According to DFT (PBEsol), RuCaBa$_2$O$_6$ (#225) (remark: not the ground state) has a bulk modulus of 122 GPa.
At the MACE-MPA-0 (machine-learned potential) level, GaAl$_3$BP$_5$ (#8) shows a bulk modulus of 92 GPa.
According to DFT (PBEsol), NiScLaS$_3$ (#11) has a bulk modulus of 88 GPa.
At the PET-OMAD-S (machine-learned potential) level, HfRuSi (Pnma) shows a bulk modulus of 187 GPa.
According to SevenNet-l3i5 (machine-learned potential), Bi$_4$Mn$_4$CaBa (#6) (remark: not the ground state; doubtful: it relaxed to a cell whose proportions differ from the given one's by over 8%) has a bulk modulus of 26 GPa.
According to SevenNet-l3i5+D3(BJ) (machine-learned potential), AlGaIn6Sb8 (Amm2) has a bulk modulus of 44 GPa.
According to DFT (PBEsol), LaCo2SiP (I4mm) has a bulk modulus of 128 GPa.
According to DFT (PBEsol), HfGe$_2$SiO$_8$ (#71) has a bulk modulus of 230 GPa.